DFT results

Task: estimate the rVV10 result for Hg3GeO4 [P1, no. 1].
Answer: bulk modulus K 39 GPa

Q: What does HSE06 give for magnesium boron nitride (Mg3BN3) [P4/mmm, no. 123]?
A: The bulk modulus K is 125 GPa.

Task: estimate the GGA-PBEsol result for V6IrGa [Pm-3, no. 200].
Answer: bulk modulus K 222 GPa

Q: What does GGA-PBEsol give for Cd3ZnSe4 [P-4m2, no. 115]?
A: The bulk modulus K is 55 GPa.

Task: estimate the GGA-PBEsol result for Ti2CuNi3Al2 [P-4m2, no. 115].
Answer: bulk modulus K 172 GPa

Q: What does PET-MAD-S 1.6 (machine-learned potential) give for OsRuSb4 [P2/m, no. 10]?
A: The bulk modulus K is 120 GPa.

Q: What does PET-OMat-S (machine-learned potential) give for Co4CdInGe4 [C2/m, no. 12]?
A: The bulk modulus K is 115 GPa.

Q: What does SevenNet-l3i5 (machine-learned potential) give for CdHfAs2 [R-3m, no. 166]?
A: The bulk modulus K is 68 GPa.

Task: estimate the MACE-MPA-0 (machine-learned potential) result for AuBiOTe [P4/nmm].
Answer: bulk modulus K 69 GPa

Task: estimate the SevenNet-l3i5 (machine-learned potential) result for TiNbMoPt [F-43m, no. 216].
Answer: bulk modulus K 218 GPa

Q: What does PET-OMat-S (machine-learned potential) give for Sc2SeS [R3m, no. 160]?
A: The bulk modulus K is 88 GPa.

Q: What does PET-OMAD-S (machine-learned potential) give for SrAgCuZn [R3m]?
A: The bulk modulus K is 45 GPa.

Q: What does PET-OMat-S (machine-learned potential) give for Ca2YS3 [P-3m1, no. 164]?
A: The bulk modulus K is 68 GPa.

Task: estimate the GGA-PBEsol result for CsTlCu2Br4 [I222, no. 23].
Answer: bulk modulus K 9 GPa

Q: What does GGA-PBEsol give for CaYCu2Ge2 [P-3m1, no. 164]?
A: The bulk modulus K is 75 GPa.

Task: estimate the SevenNet-0 (machine-learned potential) result for Cu2ZnGeTe2S2 [Fmm2, no. 42].
Answer: bulk modulus K 55 GPa

Task: estimate the PET-MAD-S 1.6 (machine-learned potential) result for BaPbTe2 [R3m, no. 160].
Answer: bulk modulus K 34 GPa

Q: What does rVV10 give for InGaSe3 [Cmc21, no. 36]?
A: The bulk modulus K is 35 GPa.

Task: estimate the MACE-MPA-0 (machine-learned potential) result for SrMg3La2 [P4/mmm, no. 123].
Answer: bulk modulus K 32 GPa

Q: What does r²SCAN give for Zr2Si2TeSe [P4mm, no. 99]?
A: The bulk modulus K is 55 GPa.

Task: estimate the LDA result for Ga3Al3Te2SeS3 [P31m].
Answer: bulk modulus K 30 GPa

Q: What does GGA-PBEsol give for Hf2WIn [P4/mmm, no. 123]?
A: The bulk modulus K is 140 GPa.

Q: What does PET-OMat-S (machine-learned potential) give for Hf2AlN MAX phase [P63/mmc]?
A: The bulk modulus K is 151 GPa.

Q: What does PET-OMAD-S (machine-learned potential) give for TiMo2Si2C5 [R3m, no. 160]?
A: The bulk modulus K is 207 GPa.

Q: What does SevenNet-l3i5 (machine-learned potential) give for SrCaCl2Br2 [P-1]?
A: The bulk modulus K is 19 GPa.

Task: estimate the rVV10 result for Sn2OH2 [C2/m].
Answer: bulk modulus K 16 GPa

Q: What does PET-OMAD-S (machine-learned potential) give for InAl2NAs2 [P3m1, no. 156]?
A: The bulk modulus K is 79 GPa.

Task: estimate the GGA-PBEsol result for TiCoGe2Si2 [R3m, no. 160].
Answer: bulk modulus K 135 GPa

Q: What does PET-OMAD-S (machine-learned potential) give for Mg2Cd2Se3Te [Cm, no. 8]?
A: The bulk modulus K is 55 GPa.

Task: estimate the GGA-PBEsol result for ScZnGaGe [Pmmm, no. 47].
Answer: bulk modulus K 88 GPa

Q: What does GGA-PBEsol give for Rh4As4SeS3 [Cm, no. 8]?
A: The bulk modulus K is 155 GPa.

Q: What does BEEF-vdW give for LiAgGa2Te4 [I-42m, no. 121]?
A: The bulk modulus K is 32 GPa.